Simulation summary

When C on Si's site next to Ge on Si's site in beta-Si3N4 (space group P63/m) (charge 0) is calculated with r²SCAN (remark: such values missed their lab check), the initial-state N 1s core-level shift ΔE_B with respect to the perfect crystal for the atom at 3.1 Å from the defect centre is 0.15 eV, the mean initial-state Si 2p binding energy shift of 2 atoms at 3.2 Å from the defect centre, relative to the pristine crystal is 0.11 eV, the mean initial-state Si 2p binding energy shift of 2 atoms at 3.3 Å from the defect centre, relative to the pristine crystal is -0.12 eV, the initial-state N 1s core-level shift ΔE_B with respect to the perfect crystal for the atom at 3.6 Å from the defect centre is -0.18 eV and the mean initial-state Si 2p binding energy shift of 2 atoms at 4.2 Å from the defect centre, relative to the pristine crystal is 0.08 eV.
When an In_Ga center in wurtzite gallium nitride (space group P63mc) (net charge 0 e) is calculated with r²SCAN (remark: such values missed their lab check), the mean initial-state N 1s binding energy shift of 4 atoms at 2.1 Å from the defect centre, relative to the pristine crystal is -0.12 eV, the initial-state N 1s core-level shift ΔE_B with respect to the perfect crystal for the atom at 3.2 Å from the defect centre is 0.11 eV and the mean initial-state N 1s binding energy shift of 3 atoms at 3.7 Å from the defect centre, relative to the pristine crystal is 0.05 eV.
We ran r²SCAN on O_N-S_N in wurtzite aluminum nitride (net charge 0 e) (remark: such values missed their lab check) and found that its mean initial-state N 1s binding energy shift of 2 atoms at 2.7 Å from the defect centre, relative to the pristine crystal is -0.04 eV, its initial-state N 1s core-level shift ΔE_B with respect to the perfect crystal for the atom at 2.9 Å from the defect centre is -0.18 eV, its initial-state N 1s core-level shift ΔE_B with respect to the perfect crystal for the atom at 3.4 Å from the defect centre is -0.15 eV, its initial-state N 1s core-level shift ΔE_B with respect to the perfect crystal for the atom at 4.1 Å from the defect centre is 0.11 eV, its initial-state N 1s core-level shift ΔE_B with respect to the perfect crystal for the atom at 4.5 Å from the defect centre is -0.41 eV and its initial-state N 1s core-level shift ΔE_B with respect to the perfect crystal for the atom at 4.6 Å from the defect centre is -0.48 eV.
We ran r²SCAN on C_N-V_N in c-boron nitride (net charge 0 e) (remark: such values missed their lab check) and found that its mean initial-state N 1s binding energy shift of 2 atoms at 2.2 Å from the defect centre, relative to the pristine crystal is 0.01 eV, its mean initial-state N 1s binding energy shift of 2 atoms at 2.8 Å from the defect centre, relative to the pristine crystal is 0.27 eV, its mean initial-state N 1s binding energy shift of 2 atoms at 3.3 Å from the defect centre, relative to the pristine crystal is 0.28 eV, its N 1s binding energy shift from the defect-free crystal in the initial-state approximation, for one atom 3.4 Å from the defect centre (lower value of 2 site types at this distance) is -0.30 eV, its initial-state chemical shift of the nitrogen 1s binding energy, referenced to the perfect lattice, for the atom with the higher value of 2 distinct kinds lying 3.4 Å from the centre of the defect is 0.28 eV and its initial-state N 1s core-level shift ΔE_B with respect to the perfect crystal for the atom at 3.8 Å from the defect centre is 0.28 eV.
We ran r²SCAN on V_O-V_O in sinoite (disilicon dinitride oxide) (net charge -2 e) (remark: such values missed their lab check) and found that its initial-state N 1s core-level shift ΔE_B with respect to the perfect crystal for the atom at 2.0 Å from the defect centre is -1.43 eV, its initial-state N 1s core-level shift ΔE_B with respect to the perfect crystal for the atom at 2.1 Å from the defect centre is -1.72 eV, its initial-state N 1s core-level shift ΔE_B with respect to the perfect crystal for the atom at 2.6 Å from the defect centre is -1.37 eV, its initial-state N 1s core-level shift ΔE_B with respect to the perfect crystal for the atom at 2.7 Å from the defect centre is -1.48 eV, its N 1s binding energy shift from the defect-free crystal in the initial-state approximation, for one atom 3.1 Å from the defect centre (lower value of 2 site types at this distance) is -1.15 eV and its initial-state chemical shift of the nitrogen 1s binding energy, referenced to the perfect lattice, for the atom with the higher value of 2 distinct kinds lying 3.1 Å from the centre of the defect is -1.05 eV.